| formula | symmetry | theory | electron work function [eV] |
|---|---|---|---|
| Hf$_{2}$Sb$_{3}$Te(011) slab | Pnnm | r2SCAN+rVV10 | 4.65 |